At the r²SCAN+rVV10 with HSE06 band edges level, C incorporated on the N sublattice in La4N2Se3 (C2/c) (growth conditions giving the lowest defect formation energy) shows a charge-state +3 formation energy (EF at the VB maximum) of -2.68 eV, a charge-state +2 formation energy (EF at the VB maximum) of -1.21 eV, a charge-state 0 formation energy (EF at the VB maximum) of 2.05 eV and a charge-state -1 formation energy (EF at the VB maximum) of 3.41 eV. At the r²SCAN with HSE06 band edges level, Ho on Mg's site in MgGeO3 (Pbca) (site 8c at 0.16 0.12 0.51, in the growth that favours it most) shows a charge-state +1 formation energy (EF at the VB maximum) of -2.33 eV and a charge-state -1 formation energy (EF at the VB maximum) of 6.55 eV. According to r²SCAN+rVV10 with HSE06 band edges, Tb incorporated on the Bi sublattice in thallium bismuth sulfide (TlBiS2) (R-3m) (growth conditions giving the lowest defect formation energy) has a charge-state 0 formation energy (EF at the VB maximum) of -0.01 eV. At the r²SCAN+rVV10 with HSE06 band edges level, O on S's site in 1T-HfS2 (P-3m1) (in the growth that favours it most) shows a charge-state 0 formation energy (EF at the VB maximum) of 0.56 eV. According to r²SCAN with HSE06 band edges, Be on B's site in Tm4O4(BO3)Cl (P21/c) (in the growth that favours it most) has a charge-state +1 formation energy (EF at the VB maximum) of 1.45 eV, a charge-state 0 formation energy (EF at the VB maximum) of 2.10 eV and a charge-state -1 formation energy (EF at the VB maximum) of 3.25 eV. According to r²SCAN+rVV10 with HSE06 band edges, As vacancy in As2Se3 (P-1) (site 2i at 0.06 0.13 0.16, in the growth that favours it most) (remark: further charges may be stable; From another starting structure this defect rearranged the whole cell, so a lower form exists, its energies are upper limits, and its levels may be wrong) has a charge-state +1 formation energy (EF at the VB maximum) of 0.66 eV, a charge-state 0 formation energy (EF at the VB maximum) of 1.16 eV, a charge-state -1 formation energy (EF at the VB maximum) of 1.75 eV, a charge-state -2 formation energy (EF at the VB maximum) of 3.63 eV and a charge-state -3 formation energy (EF at the VB maximum) of 5.13 eV. According to r²SCAN with HSE06 band edges, Mg incorporated on the Cu sublattice in keutschite (AgCu2AsS4) (growth conditions giving the lowest defect formation energy) has a charge-state +1 formation energy (EF at the VB maximum) of 0.15 eV and a charge-state 0 formation energy (EF at the VB maximum) of 1.34 eV. According to r²SCAN with HSE06 band edges, Be incorporated on the B sublattice in quartz-type BAsO4 (P3121) (growth conditions giving the lowest defect formation energy) (remark: further charges may be stable) has a charge-state +1 formation energy (EF at the VB maximum) of 2.27 eV, a charge-state 0 formation energy (EF at the VB maximum) of 1.70 eV and a charge-state -1 formation energy (EF at the VB maximum) of 3.68 eV. At the r²SCAN+rVV10 with HSE06 band edges level, P on S's site in Ba3ThSe5S2 (Imm2) (in the growth that favours it most) shows a charge-state +3 formation energy (EF at the VB maximum) of 0.93 eV, a charge-state +2 formation energy (EF at the VB maximum) of 1.38 eV, a charge-state +1 formation energy (EF at the VB maximum) of 1.62 eV, a charge-state 0 formation energy (EF at the VB maximum) of 2.27 eV and a charge-state -1 formation energy (EF at the VB maximum) of 3.44 eV. According to r²SCAN with HSE06 band edges, a Se self-interstitial in sodium platinum selenide (Na2PtSe2) (Cmc21) (growth conditions giving the lowest defect formation energy) (remark: further charges may be stable) has a charge-state 0 formation energy (EF at the VB maximum) of 1.17 eV and a charge-state -2 formation energy (EF at the VB maximum) of 5.66 eV. According to r²SCAN with HSE06 band edges, the O vacancy in Ruddlesden–Popper Sr3Ti2O7 (I4/mmm) (2b site (0, 0, 0.5), under growth conditions most favorable to the defect) (remark: further charges may be stable; Its formation energy is below zero at every Fermi level, so either the crystal takes up this defect in bulk, or a competing phase that would limit it isn't listed) has a charge-state +2 formation energy (EF at the VB maximum) of -6.98 eV, a charge-state +1 formation energy (EF at the VB maximum) of -3.55 eV and a charge-state 0 formation energy (EF at the VB maximum) of -0.11 eV. At the r²SCAN with HSE06 band edges level, the Y vacancy in YP5O14 (C2/c) (4e site, x = 0, y = 0.47, z = 0.25, in the growth limit that most favours the defect) shows a charge-state +2 formation energy (EF at the VB maximum) of 4.29 eV, a charge-state +1 formation energy (EF at the VB maximum) of 5.23 eV, a charge-state 0 formation energy (EF at the VB maximum) of 6.57 eV, a charge-state -1 formation energy (EF at the VB maximum) of 8.71 eV, a charge-state -2 formation energy (EF at the VB maximum) of 10.05 eV and a charge-state -3 formation energy (EF at the VB maximum) of 14.30 eV.